Computed values

rev-vdW-DF2 predicts that the reaction Ir(C2H4)(Cp)* → Ir(C2H4)* + (Cp)* on Ir(111) has a r(Ir···C) of the scissile bond in the transition structure of 2.39 angstrom, a transition-state imaginary-mode wavenumber with immobile slab atoms, sign dropped of 236 cm^-1, a net adsorbate charge at the transition state from Bader analysis of -0.11 e and an E_ZPE(TS) − E_ZPE(IS) of -0.05 eV.